1. Ga2O3 in the amorphous state, O atom (bonded to 3 Ga; 3.71 Å from the defect) at interstitial H (charge -1; as a hydroxyl; nearest metals Ga at 2.5 Å, Ga at 2.5 Å, Ga at 2.6 Å, Ga at 2.7 Å and Ga at 2.7 Å): r²SCAN (remark: not checked against measurements; a learned potential made the glass; metals trap two of the electrons, and in HSE06 such forms are almost never as stable as charge +1; includes a lasting rearrangement of the glass; without the cell's charged background, about 0.2 eV higher per unit of positive charge; with the core hole its sign may differ) O 1s binding energy shift in the initial-state approximation, relative to the O mean in the pristine film 0.53 eV, ΔE_B(O 1s, initial state) with respect to the same site in the defect-free cell 0.24 eV
2. amorphous SiO2 with 4.1 OH per nm², MoCl5 adsorbed on a full inhibitor layer of butyltrihydroxysilane (bound by Si(nBu)(OH)3 + H* → SiC4H11O2* + H2O; 2.8 per nm²), 1.45 nm² cell, gas at 10 Pa: transition-state theory on optB88-vdW//r2SCAN+rVV10 (remark: not checked against measurements; one patch of a glass that a learned potential made; the slab has a lower form; with estimated vibrations) base-10 logarithm of the equilibrium fractional coverage of the intact adsorbate at 400 °C, without reactions -4.2
3. (Si_Ga + H) near the a-SiO2/a-InGaZnO4 interface (model 2), in the amorphous InGaZnO4, 4.2 Å away from interface 1: r²SCAN (remark: one site in one model; this method missed its lab check) relaxed O-H bond length, charge +2 0.964 angstrom, ω_e of the O-H stretch, charge state +2 3766 cm⁻¹, anharmonic O–H stretch-mode frequency at charge state +2 3588 cm⁻¹, harmonic ν̃(O–D) for defect charge +2 2742 cm⁻¹, anharmonic O-deuterium stretching vibrational frequency in the +2 charge state 2647 cm⁻¹
4. a-In–Ga–Zn–O with cation ratio In:Ga:Zn = 4:1:1, In atom (bonded to 5 O; 3.47 Å from the defect) at interstitial H (charge +1; as a hydroxyl; nearest metals Ga at 2.4 Å, In at 2.6 Å, In at 2.6 Å, In at 2.9 Å and Ga at 3.2 Å): LAK on r2SCAN geometries (remark: such values missed their lab check, which had only other elements; a learned potential made the glass) indium-115 quadrupolar coupling C_Q 52 MHz
5. gas-phase dissociation Ta(NtBu)(NH2)2⁺ → Ta(NtBu)(NH2)⁺ + NH2: ωB97M-V//ωB97X-D3(BJ) (remark: not checked against measurements) 0 K dissociation energy 4.59 eV
6. an isolated pair of neutral Mg and Pt atoms, lowest electronic state found, relative to the separate atoms: scalar-relativistic LDA (remark: not checked against measurements; lacks spin-orbit coupling, which matters here) two-body interaction energy at 0.9 Å separation 169.9 eV, two-body interaction energy at 1 Å separation 107.1 eV, two-body interaction energy at 1.1 Å separation 67.55 eV, two-body interaction energy at 1.2 Å separation 42.09 eV, two-body interaction energy at 1.3 Å separation 25.86 eV, two-body interaction energy at 1.4 Å separation 15.43 eV
7. the reaction Al(C2H5)3F* → Al(C2H5)2F* + C2H5* on Al-terminated RuAl(100): rev-vdW-DF2 (remark: this method puts whole depositions too far uphill) reaction energy for separately adsorbed reactants and products -0.44 eV
8. 3-atom iron cluster on the (111) surface of silicon, each top Si atom capped by one H, lowest-energy configuration found, surface reaction allowed: r2SCAN+rVV10 (remark: it reacts with the surface, and a lower structure may well be missing) shortest Fe-Fe bond length in the cluster 2.21 angstrom, shortest distance to a surface H atom 1.70 angstrom, μ_spin(cluster), Hirshfeld 9.2 μ_B, E_adh (vs. isolated cluster at its as-adsorbed geometry, positive if bound) 5.07 eV
9. α-aluminum(III) oxide, P substitutional on Al, q = +2: r²SCAN q_Bader(O) averaged over 3 atoms 1.7 Å from the defect center -1.60 e, q_Bader(O) averaged over 3 atoms 1.8 Å from the defect center -1.60 e, net Bader charge of one aluminum atom located 2.7 Å from the centre of the defect 2.51 e, q_Bader(Al) averaged over 3 atoms 2.8 Å from the defect center 2.51 e, q_Bader(O) averaged over 3 atoms 3.2 Å from the defect center -1.67 e, q_Bader(Al) averaged over 3 atoms 3.3 Å from the defect center 2.51 e
10. monolayer MoS2, after adsorbing 11.5 Cl per nm², removal of one surface atom as MoCl5(g), 1.40 nm² cell: HSE06//r2SCAN+rVV10 (remark: not checked against measurements; a rebuilt layer, which a real surface needn't reach; an upper bound) ΔE_removal at the most favorable site found, with any ligands drawn from the surface -0.26 eV
11. a-InGaZnO4 at a low density of 5.24 g/cm³, O atom (bonded to 3 In; 3.49 Å from the defect) at interstitial H (charge -1; as H on metal; nearest metals Ga at 1.6 Å, Ga at 2.5 Å, In at 2.7 Å, Ga at 3.2 Å and Ga at 3.8 Å): HSE06 on r2SCAN geometries (remark: such values missed their lab check; a learned potential made the glass; usually not the lowest form at this charge) ¹⁷O quadrupole coupling C_Q (eQV_zz/h) 6.04 MHz
12. amorphous SiBCN network in which 8% of the atoms are hydrogen (simulation cell Si28B24N54C8H10), one Kr atom: PBE0-D3(BJ) on r2SCAN+rVV10 geometries (remark: not checked against measurements; the glass is a bond-switching model) median E_a for permeation (highest transition state on the easiest route through the glass vs. the free gas, n = 5 cells) 2.03 eV
13. 5-layer stack of BN in Ab Ca Bc Ab Ba stacking, anion positions in capital letters, lowest atomic plane first: r2SCAN+rVV10 lattice constant a (taken from the isolated layer and kept fixed) 2.498 angstrom
14. CdCoLa4 in F-43m, cubic, cell and coordinates from the r²SCAN meta-GGA: PBEsol + Boltzmann transport with a constant mean free path (remark: the same calculation in r2SCAN missed its lab check) n_H(295 K) from the magnitude of the mean Hall coefficient 0.554 ×10²² cm⁻³, Hall mobility per nm of mean free path at 295 K 2.59 cm²/Vs
15. gas-phase dissociation SiH3(OtBu) → SiH2(OtBu) + H: r2SCAN-D4//ωB97X-D3(BJ) (remark: not checked against measurements) D_0 3.71 eV
16. parallel bilayer of MoSi2N4 sliding from AbBcBbA BcCaCcB to AbBcBbA CaAbAaC stacking, anion positions in capital letters, lowest atomic plane first: optB86b-vdW (remark: the same calculation in r2SCAN+rVV10 missed its lab check; sensitive to the choice of valence shells) shear DW width (FK model) 7.28 nm